{"compound": "orthorhombic PdRhZn6", "space_group": "Fmmm, orthorhombic", "method": "DFT-r2SCAN", "avg. Bader charge (Rh) [e]": -0.65, "avg. Bader charge (Pd) [e]": -0.56, "avg. Bader charge (Zn) [e]": 0.20}
{"compound": "Sr2LaYS4", "space_group": "P2/m", "method": "r²SCAN+rVV10", "interband part of Im ε(ω) at a photon energy of 3 eV": 0.66, "interband part of Im ε(ω) at a photon energy of 5 eV": 3.4}